DFT results

Q: What does scalar-relativistic r²SCAN give for the chlorine–tantalum neutral-atom pair in isolation (lowest electronic state found, relative to the separated-atom limit) (remark: not checked against measurements)?
A: The interatomic potential energy U(r) at r = 0.7 Å is 543.7 eV, the interatomic potential energy U(r) at r = 0.8 Å is 332.9 eV and the interatomic potential energy U(r) at r = 0.9 Å is 205.9 eV.

Q: What does RPBE//r²SCAN+rVV10 give for the reaction C2H3O2* + NH3 → AcOH + NH2* at a full inhibitor layer of acetic acid (bound by AcOH → C2H3O2* + ½ H2; 7.4 per nm²) on bare (110) face of tungsten (lateral cell area: 1.48 nm²) (remark: r2SCAN+rVV10 missed its lab check on layers' densities and losses)?
A: The reaction barrier from the adsorbed state is 2.48 eV, the ETS − E(separated reactants) is 2.53 eV, the ΔEr for forming the adsorbed products from the non-interacting reactants is 2.21 eV, the ΔE, separated reactants → separated products is 0.76 eV, the reaction energy from the separated reactants to the separated products, with the surface annealed is 0.01 eV and the energy of desorption of the volatile product is -1.45 eV.

Q: What does transition-state theory on rev-vdW-DF2//r²SCAN+rVV10 give for the reaction benzotriazole → C6H4N3* + H* (by N-H scission, with the H going to the surface's N) on bare (100) face of TiN (1.16 nm² surface unit cell, gas-phase pressure of 10 Pa) (remark: this method missed its lab check on sticking probabilities; the product can fall back, so it assumes a further step that takes 1 s; with estimated vibrations)?
A: The log10 of the net rate per site in s⁻¹ at 150 °C, ignoring competing reactions is 1.0, the log10 of the net rate per site in s⁻¹ at 250 °C, ignoring competing reactions is -1.0, the log10 of the net rate per site in s⁻¹ at 350 °C, ignoring competing reactions is -3.0 and the log10 of the net rate per site in s⁻¹ at 450 °C, ignoring competing reactions is -4.5.

Q: What does r²SCAN+rVV10 on rev-vdW-DF2 geometries give for an ordered monolayer of the carboxylic acid C7H6O2 (R-COOH → RCOO* + ½ H2, R = phenyl) on Mo(110) (clean surface) (grafting density 4.77 molecules/nm², 2 per simulation cell) (remark: this kind of calculation missed its lab check; such changes were mostly too negative; a carboxylate has bent over, and binds through its carbon too)?
A: The Φ_coated − Φ_uncoated is -1.46 eV.

Task: estimate the r²SCAN-D4//ωB97X-D3(BJ) result for the gas-phase ion-pair dissociation e⁻ + PO2(OH) → PO(OH)⁺ + O⁻ + e⁻ (remark: not checked against measurements).
Answer: thermodynamic threshold (T = 0 K) 14.28 eV

Q: What does LAK on r²SCAN geometries give for an O atom (bonded to 3 Ga at 1.85 to 1.92 Å) (the higher in coupling of 2 such) in Ga2O3 with an amorphous structure (no defects, quench #2) (remark: such values missed their lab check; a learned potential made the glass)?
A: The C_Q (e²qQ/h) of ¹⁷O is 6.68 MHz.

Task: estimate the HSE06 result for a nitrogen–silicon divacancy in beta-silicon nitride (N site in a shell of 3 Si, mean radius 1.73 Å, charge states -2 and -3 with net moments of 1 μB and 0 μB respectively) (remark: one charge is never the lowest (negative U)).
Answer: triple acceptor level (2-/3-) above Ev 2.39 eV and triple acceptor level (2-/3-) below Ec 3.38 eV

Task: estimate the r²SCAN-D4//PBE0-D3(BJ) result for the gas-phase reaction PH2(NHtBu) → PH2 + NHtBu (remark: not checked against measurements).
Answer: BDE at 298 K 274.1 kJ/mol

Task: estimate the r²SCAN+rVV10 result for the reaction PH3(g) → PH2* + H* (dissociative adsorption) at the two atoms of one dimer (bare Si and bare Si) on adsorbate-free 2×1-reconstructed Si(001) surface in a 4-dimer simulation cell (1.18 nm² slab cell).
Answer: length of the newly formed P-Si bond in the product 2.27 Å and length of the newly formed H-Si bond in the product 1.49 Å

Task: estimate the LAK on r²SCAN geometries result for an O atom (bonded to 1 In, 1 Ga and 2 Zn; 3.49 Å from the defect) at interstitial H (charge +1; as a hydroxyl; nearest metals Zn at 2.5 Å, In at 2.6 Å, Ga at 2.7 Å, In at 2.8 Å and Zn at 2.9 Å) in amorphous In-Ga-Zn-O (In:Ga:Zn = 1:1:4) (remark: such values missed their lab check; a learned potential made the glass).
Answer: C_Q (e²qQ/h) of ¹⁷O 2.43 MHz

Task: estimate the PBE0-D3(BJ)//ωB97X-D3(BJ) result for H⁻ production by DEA to gas-phase MoHF2 with MoF2 as the neutral fragment (remark: not checked against measurements).
Answer: thermodynamic threshold (T = 0 K) 2.01 eV

Task: estimate the HSE06-D3(BJ)//r²SCAN+rVV10 result for the reaction [CHO2]* + Ru(tmm)(CO)3 → [CHO2]Ru(tmm)(CO)2* + CO (Ru(tmm)(CO)3 = tricarbonyl(trimethylenemethane)ruthenium) at a full inhibitor layer of HCOOH (bound by HCOOH + OH* → CHO2* + H2O; 4.1 per nm²) on amorphous SiO2 with 4.1×10¹⁴ OH/cm² (lateral cell area: 1.45 nm²) (remark: not checked against measurements; one patch of a glass that a learned potential made; the slab has a lower form).
Answer: ΔEr for forming the adsorbed products from the non-interacting reactants 0.97 eV

Task: estimate the optB88-vdW//rev-vdW-DF2 result for *CH2C(CH)O + *O → *CH2C(C)O + *OH on Rh(111) (remark: the same calculation in rev-vdW-DF2 missed its lab check).
Answer: activation energy relative to the separately adsorbed reactants 1.37 eV

Q: What does transition-state theory on r²SCAN+rVV10 give for the reaction Hf(NEtMe)4 → C12H31HfN4* + H* (by C-H scission, with further changes of bonds; Hf(NEtMe)4 = tetrakis(ethylmethylamido)hafnium) on pristine C54-TiSi2(001) (1.57 nm² surface unit cell, gas-phase pressure of 10 Pa) (remark: this method missed its lab check on sticking probabilities; other bonds change too; the slab has a lower form)?
A: The log10 of the reverse rate constant in s⁻¹ at 250 °C is 9.6 and the log10 of the reaction probability at 250 °C is 0.0.

Task: estimate the harmonic transition-state theory on rev-vdW-DF2 result for CH3CNCH3(ads) → CH3NCCH2(ads) + H(ads) on Al-terminated RuAl(100) (remark: this method missed its lab check on barriers).
Answer: log10(k1/s⁻¹), forward step, T = 200 °C -0.8, log10(k1/s⁻¹), forward step, T = 300 °C 1.5, log10(k1/s⁻¹), forward step, T = 400 °C 3.1 and log₁₀(k_−1/s⁻¹), reverse step, per site with θ = 1 for each reacting adsorbate, T = 300 °C 3.4

Q: What does ωB97X-D3(BJ) give for gaseous Hf(EtCp)(NMe2)2⁻ (singlet, anion of: bis(dimethylamido)(ethylcyclopentadienyl)hafnium) (remark: more diffuse functions might bind the anion more)?
A: The shortest centre–ligand Hf–C bond distance is 2.380 Å, the max. central atom-ligand distance d(Hf-C) is 2.592 Å, the distance from central Hf to ligand N is 2.094 Å, the smallest EtCp-Hf-N angle is 115 degrees, the largest EtCp-Hf-N angle is 129 degrees and the N–Hf–N interatomic angle is 115 degrees.

Task: estimate the HSE06 on r²SCAN geometries result for an O atom (bonded to 3 In and 1 Ga; to 2 In and 1 Ga without the defect; 3.37 Å from the defect) at an O vacancy holding one H (charge -1; as H on metal; the missing O was bonded to 1 In, 1 Ga and 1 Zn; nearest metals In at 2.2 Å, In at 2.6 Å, Ga at 3.3 Å, Zn at 3.6 Å and Ga at 3.8 Å) in amorphous In-Ga-Zn-O (In:Ga:Zn = 2:1:1) (remark: such values missed their lab check; a learned potential made the glass; it may ionize in a larger cell; metals trap two of the electrons, and in HSE06 such forms are almost never as stable as charge +1; includes a lasting rearrangement of the glass).
Answer: C_Q (e²qQ/h) of ¹⁷O -3.51 MHz

Task: estimate the B2GP-PLYP-D3(BJ)//ωB97X-D3(BJ) result for Cl⁻ production by DEA to gas-phase SF3Cl with SF3 as the neutral fragment (remark: not checked against measurements).
Answer: thermodynamic threshold (T = 0 K) -1.27 eV

Q: What does r²SCAN on HSE06 geometries give for F at a substitutional site in carbon (space group Fd-3m, no. 227) (charge -1, spin 1, about C3v symmetry, nucleus: C with 4 C at 1.52 to 1.55 Å, 2.33 Å from the atom with the most spin, mean of 3 alike) (remark: in a test radical the isotropic part was over 25% off the all-electron value)?
A: The ¹³C isotropic hyperfine parameter a_iso is 20.1 MHz and the ¹³C anisotropic hyperfine parameter b (A∥ = a + 2b) is 2.02 MHz.

Task: estimate the scalar-relativistic Hartree-Fock result for the gallium–tellurium neutral-atom pair in isolation (lowest electronic state found, relative to the separated-atom limit) (remark: not checked against measurements).
Answer: interatomic potential energy U(r) at r = 0.3 Å 9738.3 eV, interatomic potential energy U(r) at r = 0.35 Å 6564.2 eV, interatomic potential energy U(r) at r = 0.45 Å 3274.1 eV, interatomic potential energy U(r) at r = 0.5 Å 2340.3 eV, interatomic potential energy U(r) at r = 0.6 Å 1297.2 eV and interatomic potential energy U(r) at r = 0.7 Å 776.2 eV

Q: What does PBE0-D3(BJ)//ωB97X-D3(BJ) give for the gas-phase dissociative ionization e⁻ + BCl(OH) → BCl⁺ + OH + 2 e⁻ (remark: not checked against measurements)?
A: The thermodynamic threshold (T = 0 K) is 14.53 eV.

Task: estimate the r2SCAN result for Y4Co3Ga16 (space group P4/mmm, no. 123) (after r2SCAN structural relaxation).
Answer: areal ballistic conductance for transport normal to the (001) plane 0.0939 ×10¹⁵ S/m², areal ballistic conductance for transport normal to the (100) plane 0.224 ×10¹⁵ S/m², areal ballistic conductance for transport normal to the (110) plane 0.216 ×10¹⁵ S/m², areal ballistic conductance for transport normal to the (101) plane 0.205 ×10¹⁵ S/m² and areal ballistic conductance for transport normal to the (111) plane 0.206 ×10¹⁵ S/m²

Task: estimate the r²SCAN+rVV10 result for one V atom on free-standing pristine monolayer 1H-MoS2 (where it lands, in a periodic sheet of 81 atoms).
Answer: HOMO energy referenced to vacuum at the atom-bearing face -4.59 eV and E_LUMO − E_vac (atom side) -3.98 eV

Task: estimate the RPBE on rescaled rev-vdW-DF2 geometries result for a substitutional sulfur impurity on a host site 2.3 Å below the stepped (10-15) face of ruthenium (remark: the same calculation in rev-vdW-DF2 missed its lab check on pure metals; metastable, as the impurity lies over 1 eV lower away from the site).
Answer: ΔE for host + H2S(g) → host with S replacing one Ru + H2(g) + Ru(s) 1.76 eV and energy of the impurity at this site relative to the same kind of site 3.9 Å deep (negative means more stable here) -0.51 eV

Task: estimate the RPBE + dilute-defect thermodynamics result for a vacancy on the Ti sublattice in titanium monosilicide (space group Pnma, no. 62) (remark: the same calculation in r2SCAN missed its lab check on diffusion in compounds).
Answer: effective formation energy at 300 °C in the stoichiometric crystal 2.09 eV, Arrhenius formation energy at 300 °C in Si-rich material (0.2 at.% excess Si) 0.47 eV and Arrhenius formation energy at 300 °C in Ti-rich material (0.2 at.% excess Ti) 3.68 eV

Q: What does rev-vdW-DF2 give for the reaction CH3N* → CH2N* + H* on Cu(111) (remark: this method missed its lab check)?
A: The reaction barrier measured from the adsorbed reactant is 1.09 eV.

Task: estimate the LAK on r²SCAN geometries result for an In atom (neighbours O at 2.10, 2.12, 2.18, 2.24, 2.26 and 2.44 Å; nearest metal Ga at 3.06 Å; 4.8 Å from the defect) at an O vacancy holding one H (charge 0; as H on metal; the missing O was bonded to 1 In and 2 Ga; nearest metals In at 1.6 Å, Ga at 2.0 Å, Ga at 2.7 Å, Ga at 3.5 Å and In at 3.7 Å) in amorphous In-Ga-O with In:Ga = 1:1 (remark: a learned potential made the glass; this form is never the stable one in HSE06).
Answer: s contribution to the local spin moment in the PAW sphere 0.002 electrons, p spin population ρp inside the atom's PAW sphere 0.001 electrons and on-site d spin population (PAW sphere) 0.001 electrons

Q: What does LAK on r²SCAN geometries give for an O atom (bonded to 4 In at 2.07 to 2.32 Å) in amorphous In-Ga-Zn-O (In:Ga:Zn = 4:1:1) (no defects, quench #3) (remark: such values missed their lab check; a learned potential made the glass)?
A: The C_Q (e²qQ/h) of ¹⁷O is -2.51 MHz.

Q: What does HSE06 (partly with r²SCAN force constants) + T-matrix give for P on As's site in zinc-blende InAs (space group F-43m) (neutral) (remark: not checked against measurements)?
A: The phonon frequency at the scattering resonance is 2.4 THz.

Task: estimate the r2SCAN result for an O atom (bonded to 2 Ga and 1 Zn; 3.60 Å from the defect) at interstitial H (charge +1; as a hydroxyl; nearest metals In at 2.5 Å, Zn at 2.5 Å, Zn at 2.7 Å, Zn at 2.7 Å and In at 2.7 Å) in a-InGaZnO4 cooled at a rate of 270 × 10¹² K/s (remark: not checked against measurements; a learned potential made the glass; without the cell's charged background, about 0.2 eV higher per unit of positive charge; with the core hole its sign may differ).
Answer: initial-state oxygen 1s core-electron binding energy minus its mean value in the film without defects -0.48 eV and O 1s binding energy shift without final-state effects, relative to the same atom in the absence of the defect 0.09 eV

Q: What does r²SCAN+rVV10 give for tetragonal (P42/nmc) ZrO2 doped with La on 6.25% of the cation sites, with compensating vacancies on 1.56% and uncompensated vacancies on 1.56% of the O sites (cell and ions relaxed to zero stress, single Zr30La2O62 SQS cell) (remark: not checked against measurements)?
A: The minimum pseudocubic lattice parameter is 5.113 Å, the bpc (apc ≤ bpc ≤ cpc) is 5.121 Å and the largest pseudocubic lattice parameter is 5.225 Å.

Q: What does harmonic transition-state theory on r²SCAN+rVV10//rev-vdW-DF2 give for the surface reaction SiF3I* → SiF3* + I* on the Si-terminated PtSi(011) surface (axes b < a < c) (remark: the same calculation in rev-vdW-DF2 missed its lab check on barriers)?
A: The log10(k1/s⁻¹), forward step, T = 200 °C is 8.9, the log10(k1/s⁻¹), forward step, T = 300 °C is 9.5, the log10(k1/s⁻¹), forward step, T = 400 °C is 9.9, the log₁₀(k_−1/s⁻¹), reverse step, per site with θ = 1 for each reacting adsorbate, T = 300 °C is -5.7 and the log10 of the reaction probability per incident gas molecule at 300 °C is -3.6.